[r2SCAN+rVV10] a free-standing (001) film of 8 cation layers cut from polar orthorhombic (Pca21) Hf0.5Zr0.5O2, polar axis c, Hf and Zr in alternate planes, in-plane lattice relaxed, with areas as cut, bare, faces named by its polarization as cut (remark: not checked against measurements; the film left that phase as it relaxed, and what it became depends on the search): ⟨M–O⟩ bond length of 3-coordinated O at the positive polar (P⁺) termination = 2.07 angstrom, mean net Bader charge of O coordinated to 3 metal atoms at the positive polar face = -1.30 e
[r2SCAN ΔSCF on r2SCAN+rVV10 geometries] bare Cu(111) surface, N atom (bonded to 2 C and Si) of intact adsorbed SiH2(NMe2)2, at a coverage of 1.14/nm² (remark: its lab check passed, but had no case like this; the hole is probably overscreened in this small cell): N 1s binding energy (referenced to the Fermi level, calibrated to one measured line) = 398.67 eV
[r2SCAN+rVV10//rev-vdW-DF2] the reaction Rh(cod)(Cp)* → Rh(Cp)* + cod* on Rh(111) precovered with 1.3 (Cp) per nm², 1.57 nm² cell, cod: 1,5-cyclooctadiene (remark: the same calculation in rev-vdW-DF2 missed its lab check on clean surfaces' barriers; the energy of spin polarization is rev-vdW-DF2's; DFT didn't follow the whole path; the slab's lower magnetic state isn't used): activation energy (Ea) relative to the adsorbed reactant state = 1.75 eV, transition-state energy relative to the gas-phase reactant = 0.19 eV
[r2SCAN+rVV10 on r2SCAN geometries] Tl interstitial in a-Al₂O₃, energetically preferred site of each cell, arithmetic mean over cells (remark: not checked against measurements; a learned potential made the glass; charge or spin leaves the guest in some cells): transition level ε(+1/0) measured from the VBM = 3.98 eV